## Mn<sub>2</sub>FeRu (P4/mmm)
DFT (r2SCAN) results
shear modulus: 66 GPa
Young's modulus: 172 GPa

## copper manganite (Imma)
r2SCAN+U results
shear modulus: 59 GPa
Young's modulus: 159 GPa

## Mg<sub>3</sub>SbP (R3c)
DFT (r2SCAN) results
shear modulus: 28 GPa
Young's modulus: 70 GPa

## Ba11Fe6O8(AsO3)2(AsO4)6 (R-3m)
r2SCAN+U results
shear modulus: 23 GPa
Young's modulus: 61 GPa

## Fe<sub>5</sub>CoPd<sub>2</sub>N<sub>2</sub> (I4/mmm)
DFT (r2SCAN) results
shear modulus: 74 GPa
Young's modulus: 199 GPa

## LiVCo<sub>2</sub> (Fm-3m)
DFT (PBEsol) results
shear modulus: 91 GPa
Young's modulus: 235 GPa

## AgInI<sub>4</sub> (I-4)
DFT (r2SCAN) results
shear modulus: 4.2 GPa
Young's modulus: 10.5 GPa

## Ir<sub>3</sub>WO<sub>8</sub> (Immm)
DFT (r2SCAN) results
shear modulus: 91.7 GPa
Young's modulus: 248 GPa

## Cr<sub>2</sub>CoP<sub>3</sub> (Pnma)
DFT (r2SCAN) results
shear modulus: 101 GPa
Young's modulus: 209 GPa

## ZrCo<sub>4</sub>Ge<sub>2</sub> (P4<sub>2</sub>/mnm)
DFT (PBEsol) results
shear modulus: 86 GPa
Young's modulus: 226 GPa

## Mo4CrMnFe2Pt8 (P4/mmm)
DFT (r2SCAN) results
shear modulus: 127 GPa
Young's modulus: 322 GPa

## strontium carbide (R-3m)
DFT (r2SCAN) results
shear modulus: 21 GPa
Young's modulus: 57 GPa